formula, symmetry, method, bulk modulus B0 [GPa]
Hf2SnN, R-3m, HSE06, 155
monoclinic ordered Sn0.5Ge0.5S0.75Te0.25, Pm, rev-vdW-DF2, 28